DFT results

Crystal	Space group	Functional	Result
orthorhombic Cd3ZnSe4 (cadmium zinc selenide)	Amm2	PET-OMat-S (machine-learned potential)	lowest optical phonon at the zone centre (negative if imaginary) 35.27 cm⁻¹
hexagonal intermetallic CuInBi	P6_3mc	PBEsol	volume 23.2 Å³/atom